DFT results

Hf$_{2}$O$_{16}$Si$_{4}$SnZr (Immm, orthorhombic); HSEsol (remark: doubtful: it includes the strain energy of another functional's geometry); energy of mixing from SnHfSi2O8 and ZrHfSi2O8 in the Cmmm structure -0.201 meV/atom